DD-RSH-CAM predicts that interstitial Ar in ZnInGaO4 (R3m) (remark: the carriers may be the host's own; a lower state may be missing; the host's gap may be too wide; this method missed its lab check) has a (+2/0) thermodynamic transition level above the valence band edge of 3.12 eV and a (+2/0) thermodynamic transition level below the conduction band edge of 1.34 eV. scalar-relativistic LDA predicts that an isolated pair of neutral P and Tc atoms (lowest electronic state found, relative to the separate atoms) (remark: not checked against measurements) has an E_int at R = 0.2 Å of 11571.9 eV, an E_int at R = 0.25 Å of 7080.7 eV, an E_int at R = 0.3 Å of 4641.8 eV, an E_int at R = 0.35 Å of 3226.8 eV, an E_int at R = 0.4 Å of 2301.8 eV and an E_int at R = 0.45 Å of 1642.0 eV. PBE0-D3(BJ) gives gaseous GaMe2(dmae) (dmae: 2-dimethylaminoethoxo) a Ga-C bond distance, center to ligand of 1.966 Å, a Ga-O bond distance, center to ligand of 1.856 Å, a Ga-N bond distance, center to ligand of 2.161 Å, an IAO charge on the central Ga of 0.94 e and a Bader partial charge on the Ga centre of 1.52 e. rev-vdW-DF2 predicts that the loss of one H atom from adsorbed CH3N(CH3)CHCHN(CH3)CH3 to the Co(0001) surface, leaving CH3N(CH3)CHCN(CH3)CH3* and H* (remark: not checked against measurements) has a surface reaction energy ΔE, each adsorbate in its own cell of -0.32 eV. r²SCAN+rVV10 gives the band of the antisymmetric C-H stretch of CH3 bonded to C (4 modes per cell) at the reacting site after the step N-H* + Hf(MeCp)2Me(OMe) → N-Hf(MeCp)2(OMe)* + CH4 on NH2/NH-terminated β-Si3N4(0001) (6.0 NH2 nm⁻², 6.0 NH nm⁻²) (1.5 nm² cell) (remark: such values missed their lab check in r2SCAN+rVV10; the product may have lower forms) a ν̃_harm of the band's lowest-wavenumber component of 3061 cm-1, a maximum harmonic wavenumber among the band's modes of 3110 cm-1, a harmonic vibrational frequency for an electric field normal to the surface of 3099 cm-1 and an ω_harm (E ∥ surface) of 3084 cm-1. rev-vdW-DF2 gives the (101) surface of ZrAl3 (I4/mmm) (outer planes as cut: Al/Zr/Al/Zr at depths of 0.0/0.5/1.0/1.4 Å, axes: 4.0 × 4.0 × 17.3 Å) (remark: not checked against measurements) a work function φ of 4.32 eV. When ZrAl3 (phase not stated) is measured, the work function is 3.31 eV (1400 K, approximate). r²SCAN ΔSCF on r²SCAN+rVV10 geometries gives a surface Ru atom (bonded to 6 Al and 4 Ru, and to C and O of the adsorbate; 0.1 Å above the adsorbate-free surface's top heavy atom) beside intact adsorbed EtCOOH on bare RuAl(110) (coverage 1.00 per nm²) (remark: its lab check passed, but had no case like this) a Ru 3d5/2 CLS relative to the substrate component of 0.49 eV, a ΔBE_initial(Ru 3d5/2) vs. substrate peak of 0.47 eV and a relaxation contribution to the Ru 3d5/2 chemical shift with respect to the substrate peak of 0.02 eV. HSE06 on r²SCAN geometries predicts that an O atom (bonded to 2 In, 1 Ga and 1 Zn; 3.03 Å from the defect) at an O vacancy (charge 0; the missing O was bonded to 2 In, 1 Ga and 1 Zn; nearest metals Ga at 1.7 Å, Zn at 1.7 Å, In at 2.5 Å, In at 3.0 Å and Ga at 3.5 Å) in amorphous indium gallium zinc oxide with an atomic ratio of In:Ga:Zn = 5:1:3 (remark: such values missed their lab check; a learned potential made the glass) has a NQCC C_Q for ¹⁷O of 2.00 MHz.